H trapped at a vacancy in Re in P63/mmc (equilibrium vacancies, 1 bar H2, compound formation excluded) was studied in RPBE on rescaled r²SCAN geometries (remark: not checked against measurements), where its log10 of the hydrogen solubility (atoms per host atom) at 100 °C equals -43.5, its log10 of the hydrogen solubility (atoms per host atom) at 400 °C equals -25.6 and its log10 of the hydrogen solubility (atoms per host atom) at 800 °C equals -17.2.